Simulation summary

gas-phase reaction GaH3(py) → GaH3 + pyridine, py: pyridine; a collision-limit estimate on r2SCAN-D4//PBE0-D3(BJ) (remark: not checked against measurements); log10 of the upper limit to the high-pressure-limit rate constant (s⁻¹) at 200 °C: 5.7; log10 of the upper limit to the high-pressure-limit rate constant (s⁻¹) at 300 °C: 7.6; log10 of the upper limit to the high-pressure-limit rate constant (s⁻¹) at 400 °C: 9.0
gas-phase reaction Si(OH) → Si + OH; a collision-limit estimate on PBE0-D3(BJ) (remark: not checked against measurements); log10 of the upper limit to the high-pressure-limit rate constant (s⁻¹) at 200 °C: -37.3; log10 of the upper limit to the high-pressure-limit rate constant (s⁻¹) at 300 °C: -28.0; log10 of the upper limit to the high-pressure-limit rate constant (s⁻¹) at 400 °C: -21.5
the gas-phase reaction Zr(NHtBu)(NMe2)3 → Zr(NMe2)3 + NHtBu; a collision-limit estimate on r2SCAN-D4//PBE0-D3(BJ) (remark: not checked against measurements); log10 of the upper limit to the high-pressure-limit rate constant (s⁻¹) at 200 °C: -21.3; log10 of the upper limit to the high-pressure-limit rate constant (s⁻¹) at 300 °C: -14.1; log10 of the upper limit to the high-pressure-limit rate constant (s⁻¹) at 400 °C: -9.0
the gas-phase reaction YCp2(OiPr) → YCp2 + OiPr; a collision-limit estimate on ωB97M-V//PBE0-D3(BJ) (remark: not checked against measurements); log10 of the upper limit to the high-pressure-limit rate constant (s⁻¹) at 200 °C: -35.0; log10 of the upper limit to the high-pressure-limit rate constant (s⁻¹) at 300 °C: -25.5; log10 of the upper limit to the high-pressure-limit rate constant (s⁻¹) at 400 °C: -18.8
gas-phase reaction ReO3Cl → ReO3 + Cl; a collision-limit estimate on PBE0-D3(BJ) (remark: not checked against measurements); log10 of the upper limit to the high-pressure-limit rate constant (s⁻¹) at 200 °C: -27.7; log10 of the upper limit to the high-pressure-limit rate constant (s⁻¹) at 300 °C: -19.9; log10 of the upper limit to the high-pressure-limit rate constant (s⁻¹) at 400 °C: -14.4
the gas-phase reaction P(vinyl)3 → P(vinyl)2 + vinyl; a collision-limit estimate on ωB97M(2)//PBE0-D3(BJ) (remark: not checked against measurements); log10 of the upper limit to the high-pressure-limit rate constant (s⁻¹) at 200 °C: -15.5; log10 of the upper limit to the high-pressure-limit rate constant (s⁻¹) at 300 °C: -9.4; log10 of the upper limit to the high-pressure-limit rate constant (s⁻¹) at 400 °C: -5.2
the gas-phase reaction SiH2(PH3) → SiH2 + PH3; a collision-limit estimate on ωB97M(2)//PBE0-D3(BJ) (remark: not checked against measurements); log10 of the upper limit to the high-pressure-limit rate constant (s⁻¹) at 200 °C: 6.3; log10 of the upper limit to the high-pressure-limit rate constant (s⁻¹) at 300 °C: 8.1; log10 of the upper limit to the high-pressure-limit rate constant (s⁻¹) at 400 °C: 9.3
the gas-phase reaction RuCpH(CO)2 → RuH(CO)2 + Cp; a collision-limit estimate on ωB97M-V//PBE0-D3(BJ) (remark: not checked against measurements; unsure, as CCSD(T) disagrees); log10 of the upper limit to the high-pressure-limit rate constant (s⁻¹) at 200 °C: -28.3; log10 of the upper limit to the high-pressure-limit rate constant (s⁻¹) at 300 °C: -19.8; log10 of the upper limit to the high-pressure-limit rate constant (s⁻¹) at 400 °C: -13.7
gas-phase reaction BI2 → BI + I; a collision-limit estimate on r2SCAN-D4//PBE0-D3(BJ) (remark: not checked against measurements); log10 of the upper limit to the high-pressure-limit rate constant (s⁻¹) at 200 °C: -11.6; log10 of the upper limit to the high-pressure-limit rate constant (s⁻¹) at 300 °C: -7.0; log10 of the upper limit to the high-pressure-limit rate constant (s⁻¹) at 400 °C: -3.7
gas-phase reaction [SnF4]2 → 2 SnF4; a collision-limit estimate on ωB97M-V//PBE0-D3(BJ) (remark: not checked against measurements); log10 of the upper limit to the high-pressure-limit rate constant (s⁻¹) at 200 °C: 9.3; log10 of the upper limit to the high-pressure-limit rate constant (s⁻¹) at 300 °C: 10.8; log10 of the upper limit to the high-pressure-limit rate constant (s⁻¹) at 400 °C: 11.8
gas-phase reaction ScCp2(NHMe) → ScCp2 + NHMe; a collision-limit estimate on ωB97M(2)//PBE0-D3(BJ) (remark: not checked against measurements); log10 of the upper limit to the high-pressure-limit rate constant (s⁻¹) at 200 °C: -20.8; log10 of the upper limit to the high-pressure-limit rate constant (s⁻¹) at 300 °C: -13.7; log10 of the upper limit to the high-pressure-limit rate constant (s⁻¹) at 400 °C: -8.8
the gas-phase reaction GeMe(OMe)3 → GeMe(OMe)2 + OMe; a collision-limit estimate on ωB97M-V//PBE0-D3(BJ) (remark: not checked against measurements); log10 of the upper limit to the high-pressure-limit rate constant (s⁻¹) at 200 °C: -22.6; log10 of the upper limit to the high-pressure-limit rate constant (s⁻¹) at 300 °C: -15.3; log10 of the upper limit to the high-pressure-limit rate constant (s⁻¹) at 400 °C: -10.1
gas-phase reaction SiF3(OH) → SiF2(OH) + F; a collision-limit estimate on PBE0-D3(BJ) (remark: not checked against measurements); log10 of the upper limit to the high-pressure-limit rate constant (s⁻¹) at 200 °C: -54.5; log10 of the upper limit to the high-pressure-limit rate constant (s⁻¹) at 300 °C: -41.9; log10 of the upper limit to the high-pressure-limit rate constant (s⁻¹) at 400 °C: -33.0
gas-phase reaction ReCl2 → ReCl + Cl; a collision-limit estimate on r2SCAN-D4//PBE0-D3(BJ) (remark: not checked against measurements; a ground state's spin is unsure); log10 of the upper limit to the high-pressure-limit rate constant (s⁻¹) at 200 °C: -37.3; log10 of the upper limit to the high-pressure-limit rate constant (s⁻¹) at 300 °C: -27.9; log10 of the upper limit to the high-pressure-limit rate constant (s⁻¹) at 400 °C: -21.3
gas-phase reaction SeH(NEt2) → SeH + NEt2; a collision-limit estimate on PBE0-D3(BJ) (remark: not checked against measurements); log10 of the upper limit to the high-pressure-limit rate constant (s⁻¹) at 200 °C: -2.9; log10 of the upper limit to the high-pressure-limit rate constant (s⁻¹) at 300 °C: 0.8; log10 of the upper limit to the high-pressure-limit rate constant (s⁻¹) at 400 °C: 3.3
gas-phase reaction Li(iPr-amd) → Li + iPr-amd, iPr-amd: N,N'-diisopropylacetamidinato; a collision-limit estimate on r2SCAN-D4//PBE0-D3(BJ) (remark: not checked against measurements); log10 of the upper limit to the high-pressure-limit rate constant (s⁻¹) at 200 °C: -21.5; log10 of the upper limit to the high-pressure-limit rate constant (s⁻¹) at 300 °C: -14.8; log10 of the upper limit to the high-pressure-limit rate constant (s⁻¹) at 400 °C: -10.1
gas-phase reaction Sr(EtCp)2 → Sr(EtCp) + EtCp; a collision-limit estimate on r2SCAN-D4//PBE0-D3(BJ) (remark: not checked against measurements); log10 of the upper limit to the high-pressure-limit rate constant (s⁻¹) at 200 °C: -19.0; log10 of the upper limit to the high-pressure-limit rate constant (s⁻¹) at 300 °C: -12.1; log10 of the upper limit to the high-pressure-limit rate constant (s⁻¹) at 400 °C: -7.3
gas-phase reaction ZnCl(hfac) → ZnCl + hfac, hfac: hexafluoroacetylacetonato; a collision-limit estimate on ωB97M(2)//PBE0-D3(BJ) (remark: not checked against measurements); log10 of the upper limit to the high-pressure-limit rate constant (s⁻¹) at 200 °C: -26.5; log10 of the upper limit to the high-pressure-limit rate constant (s⁻¹) at 300 °C: -18.4; log10 of the upper limit to the high-pressure-limit rate constant (s⁻¹) at 400 °C: -12.8
gas-phase reaction SiH3(NsBu2) → SiH3 + NsBu2; a collision-limit estimate on PBE0-D3(BJ) (remark: not checked against measurements); log10 of the upper limit to the high-pressure-limit rate constant (s⁻¹) at 200 °C: -19.0; log10 of the upper limit to the high-pressure-limit rate constant (s⁻¹) at 300 °C: -12.3; log10 of the upper limit to the high-pressure-limit rate constant (s⁻¹) at 400 °C: -7.7
gas-phase reaction Cu(hfac)2(NH3) → Cu(hfac)2 + NH3, hfac: hexafluoroacetylacetonato; a collision-limit estimate on PBE0-D3(BJ) (remark: not checked against measurements); log10 of the upper limit to the high-pressure-limit rate constant (s⁻¹) at 200 °C: 9.9; log10 of the upper limit to the high-pressure-limit rate constant (s⁻¹) at 300 °C: 11.0; log10 of the upper limit to the high-pressure-limit rate constant (s⁻¹) at 400 °C: 11.8
gas-phase reaction TiEt(OMe)3 → TiEt(OMe)2 + OMe; a collision-limit estimate on CCSD(T)//PBE0-D3(BJ) (remark: not checked against measurements); log10 of the upper limit to the high-pressure-limit rate constant (s⁻¹) at 200 °C: -29.3; log10 of the upper limit to the high-pressure-limit rate constant (s⁻¹) at 300 °C: -20.8; log10 of the upper limit to the high-pressure-limit rate constant (s⁻¹) at 400 °C: -14.7
gas-phase reaction Cu(dmap) → Cu + dmap, dmap: 1-dimethylamino-2-propoxo; a collision-limit estimate on ωB97M(2)//PBE0-D3(BJ) (remark: not checked against measurements); log10 of the upper limit to the high-pressure-limit rate constant (s⁻¹) at 200 °C: -18.7; log10 of the upper limit to the high-pressure-limit rate constant (s⁻¹) at 300 °C: -12.4; log10 of the upper limit to the high-pressure-limit rate constant (s⁻¹) at 400 °C: -8.1
gas-phase reaction VCl3(NMe2) → VCl3 + NMe2; a collision-limit estimate on CCSD(T)//PBE0-D3(BJ) (remark: not checked against measurements; the program warned about an electronic state); log10 of the upper limit to the high-pressure-limit rate constant (s⁻¹) at 200 °C: -14.8; log10 of the upper limit to the high-pressure-limit rate constant (s⁻¹) at 300 °C: -8.9; log10 of the upper limit to the high-pressure-limit rate constant (s⁻¹) at 400 °C: -4.8
gas-phase reaction SiH3(iBu) → SiH3 + iBu; a collision-limit estimate on ωB97M-V//PBE0-D3(BJ) (remark: not checked against measurements); log10 of the upper limit to the high-pressure-limit rate constant (s⁻¹) at 200 °C: -20.8; log10 of the upper limit to the high-pressure-limit rate constant (s⁻¹) at 300 °C: -13.9; log10 of the upper limit to the high-pressure-limit rate constant (s⁻¹) at 400 °C: -9.0
the gas-phase reaction Si(NMe2)(OMe)3 → Si(NMe2)(OMe)2 + OMe; a collision-limit estimate on r2SCAN-D4//PBE0-D3(BJ) (remark: not checked against measurements); log10 of the upper limit to the high-pressure-limit rate constant (s⁻¹) at 200 °C: -32.8; log10 of the upper limit to the high-pressure-limit rate constant (s⁻¹) at 300 °C: -23.7; log10 of the upper limit to the high-pressure-limit rate constant (s⁻¹) at 400 °C: -17.3
the gas-phase reaction SiHEt3 → SiEt3 + H; a collision-limit estimate on ωB97M-V//PBE0-D3(BJ) (remark: not checked against measurements); log10 of the upper limit to the high-pressure-limit rate constant (s⁻¹) at 200 °C: -27.2; log10 of the upper limit to the high-pressure-limit rate constant (s⁻¹) at 300 °C: -19.5; log10 of the upper limit to the high-pressure-limit rate constant (s⁻¹) at 400 °C: -14.1
gas-phase reaction SiCl4 → SiCl3 + Cl; a collision-limit estimate on ωB97M-V//PBE0-D3(BJ) (remark: not checked against measurements); log10 of the upper limit to the high-pressure-limit rate constant (s⁻¹) at 200 °C: -33.1; log10 of the upper limit to the high-pressure-limit rate constant (s⁻¹) at 300 °C: -24.3; log10 of the upper limit to the high-pressure-limit rate constant (s⁻¹) at 400 °C: -18.0
the gas-phase reaction TiBr(NMe2)3 → Ti(NMe2)3 + Br; a collision-limit estimate on CCSD(T)//PBE0-D3(BJ) (remark: not checked against measurements); log10 of the upper limit to the high-pressure-limit rate constant (s⁻¹) at 200 °C: -30.4; log10 of the upper limit to the high-pressure-limit rate constant (s⁻¹) at 300 °C: -22.1; log10 of the upper limit to the high-pressure-limit rate constant (s⁻¹) at 400 °C: -16.3
gas-phase reaction GaCl2(NMe2) → GaCl(NMe2) + Cl; a collision-limit estimate on r2SCAN-D4//PBE0-D3(BJ) (remark: not checked against measurements); log10 of the upper limit to the high-pressure-limit rate constant (s⁻¹) at 200 °C: -28.8; log10 of the upper limit to the high-pressure-limit rate constant (s⁻¹) at 300 °C: -20.7; log10 of the upper limit to the high-pressure-limit rate constant (s⁻¹) at 400 °C: -15.1
gas-phase reaction SbMe2(NMe2) → SbMe2 + NMe2; a collision-limit estimate on r2SCAN-D4//PBE0-D3(BJ) (remark: not checked against measurements); log10 of the upper limit to the high-pressure-limit rate constant (s⁻¹) at 200 °C: -2.4; log10 of the upper limit to the high-pressure-limit rate constant (s⁻¹) at 300 °C: 1.3; log10 of the upper limit to the high-pressure-limit rate constant (s⁻¹) at 400 °C: 3.9
gas-phase reaction CrO2(OH)2 → CrO2(OH) + OH; a collision-limit estimate on PBE0-D3(BJ) (remark: not checked against measurements); log10 of the upper limit to the high-pressure-limit rate constant (s⁻¹) at 200 °C: -16.4; log10 of the upper limit to the high-pressure-limit rate constant (s⁻¹) at 300 °C: -10.3; log10 of the upper limit to the high-pressure-limit rate constant (s⁻¹) at 400 °C: -6.0
gas-phase reaction HfBr(OMe)3 → HfBr(OMe)2 + OMe; a collision-limit estimate on PBE0-D3(BJ) (remark: not checked against measurements); log10 of the upper limit to the high-pressure-limit rate constant (s⁻¹) at 200 °C: -32.6; log10 of the upper limit to the high-pressure-limit rate constant (s⁻¹) at 300 °C: -23.4; log10 of the upper limit to the high-pressure-limit rate constant (s⁻¹) at 400 °C: -17.0